{"compound": "Sn5SSe2Te2", "space_group": "I4mm, #107", "method": "CAM-B3LYP+SOC", "remark": "doubtful", "theoretical smallest valence-to-conduction band gap at the same k-point [eV]": 2.478}